| formula | symmetry | case | theory | remark | result |
|---|---|---|---|---|---|
| Sb on the Si sublattice at the Σ3 (111)[1-10] symmetric tilt GB of CaF2-type NiSi2 | - | Si-site substitution at the site of greatest compression, GB area per solute 0.88 nm² | r2SCAN | not checked against measurements | E_seg vs. substitutional solute in bulk NiSi2 (E_seg < 0: segregation favored) -0.44 eV |
| bare Ru(0001) slab | - | reaction Ru(EtCp)2 → C14H17Ru* + H* (by C-H scission; Ru(EtCp)2 = bis(ethylcyclopentadienyl)ruthenium) at a full inhibitor layer of (dimethylamino)trimethylsilane (bound by SiMe3(NMe2) → SiC5H14N* + ½ H2; 1.9 per nm²), 1.57 nm² surface unit cell, gas-phase pressure of 10 Pa | transition-state theory on r2SCAN+rVV10 | not checked against measurements; from a constrained structure, not a true saddle; the inhibitors move aside, over an unknown barrier; the top may be a constrained point on the way into the layer; with estimated vibrations | Arrhenius activation energy referenced to the adsorbed state at 250 °C 0.44 eV; log10(ν / s⁻¹) of the reaction out of the adsorbed state at 250 °C 12.1; base-10 logarithm of the unimolecular rate constant from the adsorbed state in s⁻¹ at 250 °C 7.8; log10 of the reverse rate constant in s⁻¹ at 250 °C 6.7; log10 of the reactive sticking coefficient at 250 °C -5.4 |
| gaseous hexacarbonylchromium (Cr(CO)6) | - | O atom (bonded to C; one of 6 alike), in the isolated-molecule limit | r2SCAN+rVV10 | - | internuclear distance of the oxygen-carbon bond 1.14 Å |
| SiH2Cl2 adsorbed on a free monolayer of MoS2 | - | coverage 0.72 per nm², intact | ωB97M-V//r2SCAN+rVV10 | not checked against measurements | binding energy to the surface (negative if bound) -0.40 eV |
| non-crystalline SiOCN with 11 atom % H (represented by Si40O40N18C10H14) | - | one CO molecule, lowest-energy site in one cell, centered 3.09 Å from the nearest atom of the pristine glass, shortest contact C–H 2.60 Å | rev-vdW-DF2 on r2SCAN+rVV10 geometries | not checked against measurements; the glass is a bond-switching model; for the intact gas, which may also react with the glass | incorporation energy relative to the isolated gas species (negative if bound) -0.29 eV |
| aqueous cleavage of the In-O bond of In(OH)2(H2O)-OGa(OH)2(H2O) (a cluster model of an oxide of In, Ga, Zn or Sn, such as IGZO or ITO) by HF with H3O⁺ | - | extra explicit H2O: 3, etchant: 1 mol/L, preassociated, pathway: metal binds incoming ligand first | ωB97M-V/SMD//B3LYP-D4 | this method missed its lab check; the metal has fewer neighbors than in many solids, so may react far more easily than its film; the metal may hold too few waters; ωB97M-V's barriers on metals are below measured ones; forms with a further bridge, which can be much lower, were left out | gas-phase electronic component of the free-energy barrier at 25 °C 62.6 kJ mol⁻¹; continuum solvation term of the activation Gibbs energy ΔG‡ at 25 °C -7.4 kJ mol⁻¹; zero-point vibrational energy (ZPVE) contribution to the Gibbs energy of activation at 25 °C -2.0 kJ mol⁻¹; thermal enthalpy contribution to the Gibbs free energy of activation at 25 °C -3.9 kJ mol⁻¹; entropic component of the activation free energy (−TΔS, 25 °C) 7.3 kJ mol⁻¹ |
| hydroxylated (101) surface of α-cristobalite SiO2, 4.9 OH nm⁻², all single silanols | - | reaction O-Ru(C5H5)* + H2 → O-RuH* + CpH (co-reactant's ligand exchange; following O-H* + RuCp2 → O-Ru(C5H5)* + CpH; the grafted Ru is bonded to one O and one OH of the surface), periodic surface cell, 1.63 nm² | transition-state theory on r2SCAN+rVV10 | this method missed its lab check on barriers; a spin crossing wasn't calculated; the products lie above the transition state | log10(rate/s⁻¹) per free site from the gas at 1 Torr, 100 °C -12.4; log10(rate/s⁻¹) per free site from the gas at 1 Torr, 200 °C -9.1; log10(rate/s⁻¹) per free site from the gas at 1 Torr, 300 °C -6.9; log10(rate/s⁻¹) per free site from the gas at 1 Torr, 400 °C -5.4; log10 of the rate coefficient in s⁻¹ for crossing the barrier out of the adsorbed state at 100 °C -7.6; log10 of the rate coefficient in s⁻¹ for crossing the barrier out of the adsorbed state at 200 °C -3.3 |
| bond scission of adsorbed CH3C(O)CC(CH3)O that gives CH3CCC(CH3)O* and O* on molybdenum (110) | - | - | optB88-vdW//rev-vdW-DF2 | the same calculation in rev-vdW-DF2 missed its lab check | forward barrier Ea,fwd, referenced to the adsorbed reactant 0.32 eV |
| freestanding (100)-oriented cubic Fm-3m ZrO2 thin film with a thickness of 5 cation layers | - | no adsorbates, symmetry imposed | r2SCAN+rVV10 | not checked against measurements; keeps its phase only while its symmetry is held; the k-mesh can miss a band edge | mean electron affinity χ of the two faces, referenced to the bulk conduction band minimum 4.06 eV |
| the gas-phase silylation PtCl2(CO)2 + SiH4 → Pt(SiH3)Cl(CO)2 + HCl | - | - | ωB97X-D3(BJ) | - | relative entropy ΔS of the singlet TS in step 2 of 2 at 298 K and 1 bar (separated reactants as zero) -117.1 J/(mol K); zero-point vibrational energy (ZPVE) of the transition state relative to the separated reactants for singlet step 2 of 2 -2.5 kJ mol⁻¹ |
| ZnInGaO4 | R3m | B_Ga defect | r2SCAN with HSE06 band edges + a polaron self-interaction correction | - | ZPL of the conduction-band-to-defect transition (initial charge state +1) 1.79 eV; relaxation energy for electron capture in charge state +1 0.89 eV; average phonon energy ⟨ħω⟩ for electron trapping at a defect of charge +1 45 meV; lower limit of the Huang-Rhys parameter for electron capture at q = +1 19.8; classical electron capture barrier ΔEb (initial charge +1) 0.23 eV; spectral width of the emission at T = 300 K (e⁻ capture, initial q = +1) 0.56 eV |
| bare W(110) slab | - | full inhibitor layer of pyridine (bound by pyridine → C5H4N* + ½ H2), 1.48 nm² surface unit cell, packing density 4.7 molecules/nm² | RPBE//r2SCAN+rVV10 | r2SCAN+rVV10 missed its lab check on layers' densities and losses | mean reaction energy, ΔE_rxn, per molecule -0.19 eV; ΔE for re-adding the most weakly bound molecule to the layer 0.81 eV |
| the gas-phase reaction Sr(MeCp)2 → Sr(MeCp) + MeCp | - | - | PBE0-D3(BJ) | - | smallest Sr-C interatomic distance to the leaving ligand in the reactant 2.767 Å; longest Sr-C bond length to the leaving ligand in the reactant 2.779 Å; summed Wiberg-Mayer bond order to the departing ligand 0.35; net Bader charge on the leaving group in the reactant -0.76 e; electronic dissociation energy to frozen fragments 376 kJ mol⁻¹ |
| the gas-phase dissociative ionization e⁻ + ZrCl4(SMe2) → ZrCl3(SMe2) + Cl⁺ + 2 e⁻ | - | - | B2GP-PLYP-D3(BJ)//ωB97X-D3(BJ) | not checked against measurements | thermochemical threshold Eth(0 K) 17.69 eV |
| AlMe3 adsorbed on fluorinated anatase TiO2(001), with 4.7 terminal F per nm² | - | coverage 0.78 per nm², intact | r2SCAN+rVV10 | the real surface's reconstruction is left out; at best metastable, as a reacted form is lower in r2SCAN+rVV10 | slab deformation energy 0.91 eV; adsorbate distortion energy 0.73 eV; adsorbate-surface interaction energy E_int at the adsorbed geometry -3.12 eV; E_ads,nl (nonlocal dispersion part of the adsorption energy) -0.45 eV |
| gaseous BCl2(NH2) | - | name: aminodichloroborane | CCSD(T)//ωB97X-D3(BJ) | not checked against measurements; the ion is at best metastable; a dipole-bound anion wouldn't show in this basis | adiabatic electron affinity Eea -0.65 eV |
| Pb2ZrTiO6 | R3m | Ge on Ti's site | r2SCAN | this charge state isn't settled | closest germanium–oxygen distance, charge state -2 2.06 Å; off-center distance of the Ge dopant, charge state -2 0.09 Å |
| gaseous InMe2(iPr) | - | name: isopropyldimethylindium | ωB97M-V//ωB97X-D3(BJ) | - | In(5p) character of the attached electron's orbital at the anion's equilibrium geometry 56 %; In(5s) character of the attached electron's orbital at the anion's equilibrium geometry 17 %; C(2p) character of the attached electron's orbital at the anion's equilibrium geometry 10 %; H(1s) character of the attached electron's orbital at the anion's equilibrium geometry 6 %; contribution from outside the free atoms' occupied shells to the extra electron's orbital in the optimised anion 7 %; root-mean-square orbital radius r_rms of the excess electron (relaxed anion) 2.3 Å |
| HCO* → CH* + O* on the Si-terminated NbSi2(10-12) surface | - | - | optB88-vdW//rev-vdW-DF2 | not checked against measurements; the surface itself rearranges | reaction energy relative to isolated adsorbed species, without coadsorbate interactions -1.96 eV |
| RuCp2 adsorbed on bare NiAl(110) | - | non-dissociative adsorption, θ = 1.08 nm⁻² | r2SCAN+rVV10 | this method missed its lab check | binding energy to the surface (negative if bound) -0.63 eV |
| diamond cubic Si | Fd-3m | interstitial Os, charge +1, spin 1/2, about D2d symmetry, nucleus: Si with 4 Si at 2.36 to 2.40 Å and 1 Os at 2.71 Å, 2.71 Å from the atom with the most spin, mean of 4 alike | HSE06 | sensitive to the k-mesh; the isotropic part lacks core polarization | smallest-magnitude principal value of the ²⁹Si hyperfine tensor 3.38 MHz; ²⁹Si principal hyperfine coupling constant (intermediate in magnitude) 4.13 MHz; ²⁹Si principal hyperfine coupling constant of largest magnitude 4.94 MHz |
| B–Sb pair (neutral atoms, isolated) | - | state: lowest found, energy reference: free atoms | scalar-relativistic MP2 | not checked against measurements | V(r = 0.4 Å) 1016.1 eV; V(r = 0.45 Å) 754.0 eV; V(r = 0.5 Å) 567.7 eV; V(r = 0.6 Å) 325.8 eV; V(r = 0.7 Å) 191.4 eV; V(r = 0.8 Å) 116.7 eV |
| rutile TiO2 with 2 Al for Ti and 1 O vacancy in 8 formula units | - | lowest arrangement found, (101) film at -1% biaxial strain, space group P1, the ideal rutile cell's axes | LDA | not checked against measurements | a-axis lattice constant 4.482 Å; b lattice parameter 4.459 Å; c 2.935 Å; V_cell/Z 29.31 Å³; largest cell-angle deviation Δθ_max from 90° 1.7 degrees |
| aqueous cleavage of the Al-O bond of Al(OH)2(H2O)-OSi(OH)3 (a cluster model of a silicate of Al) by oxalic acid | - | 3 additional explicit water molecules, 1 M etchant, pathway in which the metal first binds the incoming group | PBE0-D3(BJ)/SMD//B3LYP-D4 | this method missed its lab check; the metal has fewer neighbors than in many solids, so may react far more easily than its film; the metal may hold too few waters; ωB97M-V's barriers on metals are below measured ones; forms with a further bridge, which can be much lower, were left out | overall free-energy barrier ΔG‡ (25 °C, largest climb from the reactants or any earlier minimum) 54.4 kJ mol⁻¹; log10 of the Eyring rate constant per bond (s⁻¹) at 25 °C and 1 M etchant 3.3 |